First-principles data

At the DFT (PBE) level, rhombohedral ordered Mg0.5Zn0.5O(11-20) (space group #166) (thickness t = 6.1 Å) shows a surface energy of 1.66 J/m2. According to PW91, cubic InPdLi2(110) (space group #216) (thickness t = 6.7 Å) (remark: doubtful: it includes the strain energy of another functional's geometry) has a surface energy of 0.85 J/m2. At the DFT (PBE) level, orthorhombic Zn4HgSe4Te(100) (space group #44) (thickness t = 8.4 Å) shows a surface energy of 0.23 J/m2. At the DFT (r2SCAN) level, B19 Mg0.5Cd0.5(110) (thickness t = 8.2 Å) (remark: doubtful: it includes the strain energy of another functional's geometry) shows a surface energy of 0.60 J/m2. At the PET-OMAD-S (machine-learned potential) level, monoclinic Ti6C5N(010) (space group #12) (thickness t = 13.5 Å) shows a surface energy of 4.01 J/m2. At the DFT (PBE) level, orthorhombic TaTiS2(100) (space group #44) (thickness t = 8.2 Å) shows a surface energy of 1.50 J/m2. According to DFT (r2SCAN), hexagonal TlScS2(11-20) (space group #194) (thickness t = 7.5 Å) has a surface energy of 0.59 J/m2. According to DFT (LDA), trigonal VNbC(11-20) (space group #156) (thickness t = 4.5 Å) (remark: doubtful: it includes the strain energy of another functional's geometry) has a surface energy of 3.38 J/m2. According to MACE-MPA-0 (machine-learned potential), the (10-11) surface of OsPt4 (space group R-3m) (9.5 Å film) has a surface energy of 2.02 J/m2. At the PET-MAD-S 1.6 (machine-learned potential) level, orthorhombic TaTiGe2Si2(110) (space group #22) (thickness t = 4.2 Å) shows a surface energy of 1.31 J/m2. Experiment gives Fe (α (bcc), Im-3m) a mean surface energy of 2.2 J/m². At the CHGNet 0.3.0 (machine-learned potential) level, a (110) slab of ferrite (elemental iron) (thickness t = 4.0 Å) shows a surface energy of 1.26 J/m2. According to PET-OMAD-S (machine-learned potential), tetragonal AgNaCl2(110) (space group #123) (thickness t = 8.3 Å) has a surface energy of 0.17 J/m2. At the PET-MAD-S 1.6 (machine-learned potential) level, rhombohedral CdPbS2(10-10) (space group #166) (thickness t = 3.5 Å) shows a surface energy of 0.50 J/m2. At the DFT (r2SCAN) level, the (110) surface of TiZrCN (space group P4/mmm) (9.0 Å film) shows a surface energy of 1.30 J/m2. At the DFT (PBEsol) level, tetragonal AuPd(110) (space group #129) (thickness t = 8.1 Å) (remark: doubtful: it includes the strain energy of another functional's geometry) shows a surface energy of 1.61 J/m2. According to DFT (PBEsol), cubic Fe2TaSc(110) (space group #225) (thickness t = 8.6 Å) (remark: doubtful) has a surface energy of 2.46 J/m2. At the PBE+D2 level, the (110) surface of Heusler LiAg2Sn (space group Fm-3m) (6.9 Å film) (remark: doubtful: it includes the strain energy of another functional's geometry) shows a surface energy of 1.24 J/m2. According to revPBE, monoclinic Ni4WTi(100) (space group #12) (thickness t = 7.7 Å) (remark: doubtful: it includes the strain energy of another functional's geometry) has a surface energy of 2.58 J/m2. According to DFT (PBEsol), tetragonal silver gallium ditelluride(110) (space group #122) (thickness t = 6.7 Å) has a surface energy of 0.30 J/m2. At the RPBE level, orthorhombic Bi2Li2Se3S(100) (space group #44) (thickness t = 11.2 Å) (remark: doubtful: it includes the strain energy of another functional's geometry) shows a surface energy of 0.09 J/m2. According to DFT (r2SCAN), the (110) surface of NiRu (space group P4/mmm) (10.9 Å film) has a surface energy of 2.84 J/m2. At the PET-OMAD-S (machine-learned potential) level, orthorhombic Ge2N2O(010) (space group #36) (thickness t = 8.8 Å) shows a surface energy of 1.57 J/m2. Experimentally, ZrO2 (monoclinic, P21/c) has a mean surface energy of 1.9 J/m² (surface enthalpy, derived from experimental data). According to DFT (r2SCAN), the (010) surface of monoclinic ZrO2 (space group P21/c) (10.5 Å film) (remark: doubtful: it includes the strain energy of another functional's geometry) has a surface energy of 2.53 J/m2. When Sn (I41/amd) is measured, the mean surface energy is 0.69 J/m². According to DFT (r2SCAN), the (001) surface of β-Sn (space group I41/amd) (11.1 Å film) has a surface energy of 0.50 J/m2.